{"compound": "In on Al's site near the interface of amorphous Al2O3 on amorphous InGaZn4O7", "system": "5.3 Å into the amorphous Al2O3 from interface 1, at a site bonded to 4 O", "method": "r²SCAN", "remark": "one site in one model; shallow levels aren't counted", "charge state stable throughout the band gap of amorphous InGaZn4O7 [e]": 0.00}